First-principles data

## β-Si3N4 (P63/m), Si on N's site, on the N site with 3 Si neighbours at a mean 1.73 Å, net spin 1 μB at charge +2 and 0 μB at charge +1
HSE results
remark: such energies were too low in their lab check
vertical transition energy for radiative electron capture, initial charge state +2: 4.67 eV
Franck-Condon photoionization energy for hole release from charge +2: 1.10 eV

## slab model of the orthorhombic Pca21 ZrO2 (111) surface (free-standing, 5 cation layers), P ∥ c, 1 HCl(ads) per face, 46 Å² cell
r²SCAN+rVV10 results
remark: not checked against measurements; it may have no barrier to the lower form; only metastable
mean bond length of Cl bound to 1 cation (at the polarization's negative face): 2.47 Å
mean Bader charge of Cl bound to 1 cation (at the polarization's negative face): -0.67 e
mean M–(μ_2-O) bond distance on the face with negative bound charge: 2.00 angstrom
average Bader charge of O bonded to 2 cations at the negative polar face: -1.26 e
mean M–(μ_3-O) bond distance on the face with negative bound charge: 2.13 angstrom
average Bader charge of O bonded to 3 cations at the negative polar face: -1.32 e